First-principles data

BeZrC (P-6m2, no. 187); a learned potential, which relaxed it where DFT didn't; volume after relaxation with a machine-learning potential only 10.25 Å³/atom; formation energy E_f from a purely MLIP-based relaxation -0.707 eV atom⁻¹; MLIP E_hull (MLIP-relaxed structure) 19 meV per atom
LiAsTe2 (Cc); r2SCAN+rVV10; magnetic moment per atom 0.0 Bohr magnetons per atom
NiAsP7 (C2/m, no. 12); r2SCAN+rVV10; magnetic moment per atom 0.0 Bohr magnetons per atom
Be2Ni4H (P4/mmm, no. 123); PBEsol; crystal density 7.37 g/cm3; density of states at the Fermi level 0.37 per eV per atom